According to r²SCAN+U, Bi3Ni2MnO15P3 (space group P-1) (temperature: 300) has a four-phonon contribution to the total scattering rate of heat-carrying phonons at 300 K (BTE, r2SCAN+U) of 7.0 % and a phonon mean free path at 50% cumulative lattice thermal conductivity at 300 K (BTE, r2SCAN+U) of 46.5 nm.
According to r²SCAN+U, zircon-type lutetium vanadate has a calculated Eg of 3.36 eV. In the lab, it shows a band gap of 3.8 eV (single crystal).
At the HSE06 level, GeSi2N4 (space group P21/m) (temperature: 300) shows a lattice part of the thermal conductivity parallel to c at 300 K (Boltzmann transport theory, HSE06 hybrid DFT) of 64.51 W m-1 K-1.
According to r2SCAN, AlAuBe2O4 (space group P-3m1) has a V/N of 9.0 A^3/atom.
According to r2SCAN, InMg (space group I41/a) (no spin) has a formation energy from the elements of -0.09 eV atom⁻¹.
According to HSE06, Na2GeSi3P6 (space group C2) has a calculated Eg^dir of 1.53 eV, a theoretical density of 2.53 g cm⁻³ and a decomposition energy (negative if stable) of 22 meV atom⁻¹.
At the Boltzmann equation in the hybrid HSE06 level, BaMgPd2O6 (space group P-31m) (temperature: 300) shows a mean phonon thermal conductivity at 300 K from Boltzmann transport with the HSE06 hybrid functional of 10.57 W m-1 K-1, a smallest eigenvalue of the HSE06 κl tensor at 300 K of 2.46 W m-1 K-1, a ratio of the largest to the smallest principal lattice thermal conductivity at 300 K calculated with the HSE06 hybrid functional of 6, a mean relative phonon linewidth at 300 K (HSE06) of 1.0 % and a relative coherence contribution to the lattice thermal conductivity at 300 K (BTE, HSE06) of 1.99 %.
At the r2SCAN level, Ga2InNi3 (space group P6/mmm) shows a formation energy from the elements of -0.34 eV atom⁻¹.
According to r2SCAN, Ir8MgSc4Lu3 (space group P4/mmm) has a theoretical density of 13.77 g cm⁻³, a decomposition energy (negative if stable) of 7 meV atom⁻¹ and an E_coh of 6.49 eV atom⁻¹.
According to derived from HSE06 and from r²SCAN's bands fitted to HSE06's (with spin-orbit coupling), beta-B2O3 (space group Cmc21) (temperature: 300, bands: hse06, carriers: electrons, doping: 19) has a calculated energy gap including spin-orbit interaction of 10.63 eV. In the lab, B2O3 (phase not stated) shows a band gap of 9.0 eV.
According to r2SCAN, AlCuMnLi (space group F-43m) has a rigidity modulus of 64 GPa and a Young modulus of 157 GPa.
At the r²SCAN+rVV10 level, lithium aluminum tetrafluoride (space group P21/c) shows a static dielectric constant κ of 6.0.
According to HSE06, cadmium silicon diarsenide (space group P-42c) has a calculated Eg^dir of 0.62 eV. In experiments on CdSiAs2 (chalcopyrite, I-42d), the band gap is 1.55 eV (at Γ).
At the r2SCAN level, Sn2Ga2GeO3N4 (space group P63/mmc) shows a calculated Eg^dir of 1.20 eV.
According to r2SCAN, In4BeSe7 (space group C2) has a rigidity modulus of 18 GPa and a Young modulus of 46 GPa.
According to r²SCAN+U, Cu6BaO4 (space group I4122) has a net magnetization of 0.00 μ_B/atom.